Simulation summary

When the recoil ejection of ZnCl2 from the surface of HCl-modified (6.9 nm⁻²) reconstructed a-InGaZnO4 surface with OH (kick along the outward normal to the group ZnCl2 as a whole, which has 2 Zn-Cl bonds to the surface and whose Zn lies 2.13 Å below the highest atom, 1.16 nm² cell at 0 K, one trajectory after a recoil of 2.843 eV) is calculated with r²SCAN molecular dynamics (remark: may be off, as the trajectory didn't conserve energy well; a learned potential made the glass), the F_restoring on ZnCl2 at t = 26.8 fs is 1.37 eV/Å, the F_restoring on ZnCl2 at t = 55.3 fs is 1.47 eV/Å, the F_restoring on ZnCl2 at t = 92.8 fs is 1.08 eV/Å, the F_restoring on ZnCl2 at t = 140.8 fs is 0.63 eV/Å, the F_restoring on ZnCl2 at t = 202.3 fs is 0.19 eV/Å and the F_restoring on ZnCl2 at t = 271.3 fs is 0.06 eV/Å.